Calculated properties

DFT-PBEsol predicts that TiCoNiZn (I-4m2) has a density of electronic states g(E) within roughly 0.4 eV on either side of the Fermi level of 0.584 states/eV per atom.

DFT-PBEsol gives Fe-site Zn (site 4 of 5) in Fe5Co3B4 (Cm, no. 8) (substitution level 1/15) a density of electronic states g(E) within roughly 0.4 eV on either side of the Fermi level of 0.839 states/eV per atom, a DOS spin polarization near E_F of -26.31 %, a net spin magnetization integrated over the cell of 32.3 Bohr magnetons and a maximum atom-resolved spin moment of 2.040 Bohr magnetons.

r2SCAN+SOC predicts that neutral antisite Hf on the Mo sublattice in Hf2MoPd (Fm-3m, no. 225) (32 atoms/cell) has a density of electronic states g(E) within roughly 0.4 eV on either side of the Fermi level of 0.596 states/eV per atom.

TM gives Ta-site Pb in HfZrTaSi6 (P2, no. 3) (substitution level 1/4) a density of electronic states g(E) within roughly 0.4 eV on either side of the Fermi level of 0.320 states/eV per atom.

HISS gives Nb-site W in NbO (Pm-3m, no. 221) (16.7% W doping) a density of electronic states g(E) within roughly 0.4 eV on either side of the Fermi level of 0.290 states/eV per atom.

DFT (r2SCAN) predicts that neutral antisite Sc on the Pt sublattice in Sc3Pt2Au (P4/mmm, no. 123) (24 atoms/cell) (remark: doubtful: the average over energy may be far from the value at the Fermi level itself, and can even change the other way) has a density of electronic states g(E) within roughly 0.4 eV on either side of the Fermi level of 0.650 states/eV per atom.

r2SCAN+D3(BJ) gives a neutral Se vacancy defect (site 2 of 3) in Ta2Mo2S5Se3 (P3m1, no. 156) (48 atoms/cell) (remark: doubtful: the cells may differ in a second way, such as a distortion that only some of them made, so their differences needn't come from the stated change) a density of electronic states g(E) within roughly 0.4 eV on either side of the Fermi level of 0.393 states/eV per atom.

hybrid DFT (HSE06) gives Co-site Ga (9-fold site) in HfCoAl (P31m, no. 157) (substitution level 1/9) a density of electronic states g(E) within roughly 0.4 eV on either side of the Fermi level of 0.423 states/eV per atom.

r2SCAN+SOC gives Nb2IrRh (P4/mmm, no. 123) a density of electronic states g(E) within roughly 0.4 eV on either side of the Fermi level of 0.809 states/eV per atom.

hybrid DFT (HSE06) predicts that a neutral Zr vacancy defect (site 1 of 2) in Zr3In (I4/mmm, no. 139) (36 atoms/cell) has a density of electronic states g(E) within roughly 0.4 eV on either side of the Fermi level of 0.761 states/eV per atom.

DFT (r2SCAN) gives YRu2GeC (Cmcm, no. 63) a density of electronic states g(E) within roughly 0.4 eV on either side of the Fermi level of 0.570 states/eV per atom.

LDA (VWN) predicts that Pt substituting for Rh in NbRh3 (Pm-3m) (16.7% Pt) (remark: doubtful: the average over energy may be far from the value at the Fermi level itself, and can even change the other way) has a density of electronic states g(E) within roughly 0.4 eV on either side of the Fermi level of 0.608 states/eV per atom.

hybrid DFT (HSE06) gives neutral antisite Pd on the In sublattice (next to 5 In and 6 Pd) in PdIn (C2/m, no. 12) (30 atoms/cell) a density of electronic states g(E) within roughly 0.4 eV on either side of the Fermi level of 0.326 states/eV per atom.

BLYP predicts that NiPtAg4Cu10 (Pm, no. 6) has a density of electronic states g(E) within roughly 0.4 eV on either side of the Fermi level of 0.384 states/eV per atom.

DFT-PBEsol predicts that Pt-site Pd (next to 12 Pt) in Pt7Sn (Fm-3m, no. 225) (substitution level 1/28) has a density of electronic states g(E) within roughly 0.4 eV on either side of the Fermi level of 0.985 states/eV per atom.

MVS predicts that Li substituting for Fe in Co2FeAl (Fm-3m) (1 in 8) has a density of electronic states g(E) within roughly 0.4 eV on either side of the Fermi level of 0.632 states/eV per atom, a DOS spin polarization near E_F of -45.27 %, a net spin magnetization integrated over the cell of 38.97 Bohr magnetons and a maximum atom-resolved spin moment of 2.967 Bohr magnetons.

DFT (r2SCAN) predicts that Y6Te3Se2 (C2/m) has a density of electronic states g(E) within roughly 0.4 eV on either side of the Fermi level of 0.570 states/eV per atom.

DFT-PBEsol gives Co-site Pt in SrCo2Al9 (P6/mmm, no. 191) (substitution level 1/4) a density of electronic states g(E) within roughly 0.4 eV on either side of the Fermi level of 0.237 states/eV per atom.

optPBE-vdW gives Ti3Sn (Pm-3m) a density of electronic states g(E) within roughly 0.4 eV on either side of the Fermi level of 1.527 states/eV per atom.

DFT (LDA) predicts that Al-site Sn (6-fold site) in La3NiAl5 (P-62m, no. 189) (20% Sn doping) has a density of electronic states g(E) within roughly 0.4 eV on either side of the Fermi level of 0.651 states/eV per atom.

hybrid DFT (HSE06) predicts that VNi2Si3 (P-4m2, no. 115) has a density of electronic states g(E) within roughly 0.4 eV on either side of the Fermi level of 0.426 states/eV per atom.

DFT-PBEsol predicts that SnPd7Te8 (P3m1, no. 156) (close dopant pair) has a density of electronic states g(E) within roughly 0.4 eV on either side of the Fermi level of 0.514 states/eV per atom.

DFT (LDA) predicts that a neutral Ba vacancy in BaMnRhP2 (I-4m2) (25-atom cell) has a density of electronic states g(E) within roughly 0.4 eV on either side of the Fermi level of 0.678 states/eV per atom.

hybrid DFT (HSE06) predicts that Ga substituting for B (site 1 of 3) in hP12-WB2 (P63/mmc) (12.5% Ga) has a density of electronic states g(E) within roughly 0.4 eV on either side of the Fermi level of 0.301 states/eV per atom.